Mg on Si sites at the (211) twin boundary in C11b WSi₂, Si substitutional site, 2.5 Å off the boundary plane, 1 solute/0.85 nm²
functional: DFT-r2SCAN
remark: not checked against measurements
segregation energy E_seg (zero: solute substituting in bulk WSi₂, negative: bound): -0.09 eV

a-InZnO (In:Zn = 2:1), 24 Zn atoms, quenched sample no. 5, free of defects
functional: HSE06 on r2SCAN geometries
remark: such values missed their lab check; a learned potential made the glass
mean absolute ⁶⁷Zn NQCC (C_Q) over all Zn nuclei: 22.1 MHz
mean absolute ⁶⁷Zn quadrupolar coupling constant C_Q over the 17 sites coordinated by 4 O atoms: 23.3 MHz
mean absolute ⁶⁷Zn quadrupolar coupling constant C_Q over the 7 sites coordinated by 5 O atoms: 19.4 MHz

InGaZnO₄ in a low-density amorphous state at 5.24 g/cm³, O atom (bonded to 2 Ga and 1 Zn; 3.05 Å from the defect) at an O vacancy (charge 0; the missing O was bonded to 2 Ga and 1 Zn; nearest metals Ga at 1.3 Å, Ga at 1.5 Å, Zn at 3.1 Å, Ga at 3.9 Å and In at 3.9 Å)
functional: LAK on r2SCAN geometries
remark: such values missed their lab check; a learned potential made the glass
C_Q (e²qQ/h) of ¹⁷O: 4.95 MHz

diamond-cubic Ge, P at an interstitial site, q = -1, without phonon-carrier scattering
functional: PBEsol (partly with r2SCAN force constants) + T-matrix and Boltzmann transport
remark: the same calculation in r2SCAN missed its lab check on dopants that give free carriers; rough, as its electronic state depends on the k-points; the host's gap nearly or wholly closes in this functional; rough, as an atom is too loosely held to be harmonic; sensitive to a small gap between the defect's levels
threshold defect concentration (10% decrease in lattice thermal conductivity κ_lat, 300 K): 3.2e+18 cm^-3
threshold defect concentration (50% decrease in lattice thermal conductivity κ_lat, 300 K): 6.9e+19 cm^-3

4H-SiC(000-1), with one H on each top C atom, after adsorbing 8.1 H per nm², 0.98 nm² cell
functional: r2SCAN+rVV10
remark: a rebuilt layer, which a real surface needn't reach; on the hexagonally stacked one of this polytype's two terraces
mean Bader charge before modification of surface Si bonded to 1 H of the added atoms: 2.91 e
⟨q_Bader⟩ after modification, surface Si coordinated by 1 added H: 2.87 e
dbb(Si–C), mean over intact back bonds, before modification, surface Si bonded to 1 added H: 1.873 Å
mean bond distance from surface Si carrying 1 added H to its back-bonded C neighbours, intact bonds, after modification: 1.887 Å

EtSH adsorbed on α-cristobalite SiO2(101) with 4.9 OCH3 per nm², coverage 0.61 per nm², reacted: split into C3H8S (with CH3 from the surface, unbound) and H (on O), 1 S-H bond opened
functional: RPBE-D3//r2SCAN+rVV10
remark: not checked against measurements; other products may be lower
reactive adsorption energy from the gas (negative if exothermic): -1.08 eV

antipolar orthorhombic (Pbca) HfO2 with Be on 3.12% of the cation sites and compensating vacancies on 1.56% of the O sites, clamped to the polar phase's (111) plane at -2% biaxial strain, in its own lowest orientation, one quasi-random Hf31BeO63 cell
functional: DFT-PBEsol
remark: not checked against measurements
energy above the polar Pca2_1 film: -18.9 meV per formula unit

hydrogen at an interstitial site near the junction of orthorhombic-phase Hf₀.₅Zr₀.₅O₂(100) and amorphous Al₂O₃, 0.1 Å into the amorphous Al2O3 from interface 1, bonded to 1 O at charge +1, bonded to 2 Al at charge -1, Fermi level at the VBM of orthorhombic Hf0.5Zr0.5O2, against H2 molecules
functional: HISS
remark: one site in one model; not checked against measurements
formation energy of the defect with charge q = +1: -3.78 eV